DFT results

KPH2S4 (space group P21, monoclinic) was studied in r²SCAN+rVV10, where its atomic volume equals 22.4 Å³/atom.